Calculated properties

With DFT-r2SCAN, we obtain for RhAu4Zn5 [P4/mmm] a volume-normalised absorption cross-section of a small spherical particle in water over 400–700 nm of 21 μm²/μm³ and a volume-normalised absorption cross-section of a small spherical particle in water over 700–1350 nm of 2.0 μm²/μm³. With DFT-r2SCAN, we obtain for Y2Rh6SiB [Fm-3m] a volume-normalised absorption cross-section of a small spherical particle in water over 400–700 nm of 14 μm²/μm³ and a volume-normalised absorption cross-section of a small spherical particle in water over 700–1350 nm of 2.4 μm²/μm³.